Computed values

r²SCAN+U run on TaVF6 (R-3m) finished: m_e* = 3.30 mₑ
r²SCAN+rVV10 run on BaYAuTe3 (Pnma) finished: m_e* = 0.70 mₑ
r²SCAN+rVV10 run on C10H12Cl4MnN2 (P-1, triclinic) finished: m_e* = 16.00 mₑ
r²SCAN+rVV10 run on C23H16O (P-1) finished: m_e* = 26.00 mₑ
r²SCAN+rVV10 run on SnNpRb2Se4 (P2/m, monoclinic) finished: m_e* = 6.40 mₑ
r2SCAN run on Mo3Zn2K2O12 (P21/c, monoclinic) finished: m_e* = 8.10 mₑ
r2SCAN run on NdTeF (P4/nmm) finished: m_e* = 0.38 mₑ
r²SCAN+U run on NaNdFeWO6 (P21) finished: m_e* = 12.00 mₑ
r2SCAN run on BeRaH4 (Ama2, orthorhombic) finished: m_e* = 0.57 mₑ
r²SCAN+rVV10 run on C2H3Cl3 (trichloroethane) (P21/c, monoclinic) finished: m_e* = 1.20 mₑ
r2SCAN run on Er2Te4SO14 (P-1, triclinic) finished: m_e* = 2.50 mₑ
r²SCAN+U run on InCoSr3O6 (R-3c, rhombohedral) finished: m_e* = 12.00 mₑ
r²SCAN+U run on TcMnO4F (C2/m, monoclinic) finished: m_e* = 13.00 mₑ
r2SCAN run on La2OSe2 (Ibam, orthorhombic) finished: m_e* = 0.45 mₑ
r2SCAN run on GaAuZr (F-43m, cubic) finished: m_e* = 0.48 mₑ
r²SCAN+rVV10 run on Ca2Rb2CsCl7 (I4/mmm, tetragonal) finished: m_e* = 0.49 mₑ
r2SCAN run on AgYBaS3 (Cmcm, orthorhombic) finished: m_e* = 0.73 mₑ
r²SCAN+rVV10 run on MgBr2 (magnesium bromide) (P-3m1, trigonal) finished: m_e* = 0.30 mₑ
r²SCAN+rVV10 run on ZnNaCsCl4 (P21/m, monoclinic) finished: m_e* = 0.44 mₑ
r²SCAN+U run on Fe7Mg2O12 (C2/c, monoclinic) finished: m_e* = 8.30 mₑ
r2SCAN run on BaSi6ON8 (Imm2, orthorhombic) finished: m_e* = 1.00 mₑ
r²SCAN+rVV10 run on Cs3Sc2NpSe6 (C2/m) finished: m_e* = 0.58 mₑ
r2SCAN run on Cs3TeO3F3 (R3) finished: m_e* = 0.72 mₑ
r²SCAN+rVV10 run on GdCsPo2 (R-3m, rhombohedral) finished: m_e* = 0.61 mₑ
r²SCAN+rVV10 run on C13H16O4 (P-1, triclinic) finished: m_e* = 14.00 mₑ
r²SCAN+rVV10 run on C16H12I2N4 (P21/c, monoclinic) finished: m_e* = 16.00 mₑ
r2SCAN run on IrSbP (P21/c) finished: m_e* = 1.40 mₑ
r²SCAN+rVV10 run on Cu2TlCsI4 (I222, orthorhombic) finished: m_e* = 2.20 mₑ
r²SCAN+rVV10 run on K2Mg2InCl7 (I4/mmm) finished: m_e* = 0.96 mₑ
r²SCAN+rVV10 run on ordered ZnTe0.8S0.2 (Imm2, orthorhombic) finished: m_e* = 0.16 mₑ
r²SCAN+rVV10 run on CaAgScTe3 (C2/m) finished: m_e* = 0.46 mₑ
r²SCAN+rVV10 run on FrLiPbS2 (C2/m) finished: m_e* = 0.49 mₑ